## Pr3Si2S8Cl (space group C2/c, No. 15)
r²SCAN results
formation energy: -1.77 eV/atom

## Sc-Rh-Ga compound ScRh3Ga2 (space group Cmmm, No. 65)
r²SCAN results
bulk modulus: 188 GPa

## rubidium sodium indium bromide Rb2NaInBr6 (space group Fm-3m, No. 225)
G0W0 with spin-orbit coupling results
computed band gap: 4.53 eV

## Y2HfN3 (space group Immm)
r²SCAN results
shear modulus: 152 GPa
Young's modulus: 364 GPa

## scandium gallium oxide ScGaO3 (space group P6_3cm, No. 185)
r2SCAN+rVV10 results
net magnetic moment: 0.00 μB/atom

## CuGa2AsTe2 (space group Cc)
HSE results
formation energy: -0.40 eV/atom

## MgCd3S4 (space group P-43m)
HSE06+D3 results
computed band gap: 2.77 eV

## CdGa4Sb4Se (space group R3m, No. 160), (11-20)-oriented surface
r²SCAN results
remark: on (11−20), C next to Ga, H to Ga and Sb
barrier to splitting adsorbed CH4 in r2SCAN: 1.93 eV
barrier to splitting gaseous CH4 in r2SCAN: 1.833 eV
energy of CH4's fragments side by side in r2SCAN: 0.81 eV
transition-state energy for splitting CH4 in r2SCAN: 1.83 eV

## nickel indium selenide Ni3In2Se2 (space group R-3m, No. 166)
r²SCAN results
remark: the magnetic order is undecided
net magnetic moment: 0.04 μB/atom

## Cu4CdSi2S7 (space group Cc, No. 9), (010)-oriented surface
r²SCAN results
surface energy: 0.52 J/m2

## ordered MgTe0.5S0.5 (space group I-42d, No. 122)
HSEsol results
volume: 27.2 Å³/atom

## strontium palladium oxide Sr2PdO3 (space group Immm, No. 71)
r2SCAN+rVV10 results
shear modulus: 66 GPa
Young's modulus: 165 GPa

## Ti2ZnAl3 (space group Cmmm), (131) surface
r²SCAN results
work function: 4.42 eV

## Mn-Co compound MnCo (space group P4/mmm, No. 123)
r²SCAN results
density: 7.99 g/cm³
energy above competing phases: 122 meV/atom
cohesive energy: 4.04 eV/atom
states at Fermi level: 0.49 per eV per atom

## CuSbS3 (space group R-3, No. 148), V_Sb (q = 0)
r2SCAN+rVV10 results
change of the net moment by a vacancy: 1 μB

## Ba3VAs3O (space group Pnma, No. 62)
r2SCAN+rVV10 results
formation energy: -1.64 eV/atom